orthorhombic FeOCl (Pmmn), structure optimized with r2SCAN+rVV10+U by PBEsol with its own U and V => spin moment of iron 3.82 μ_B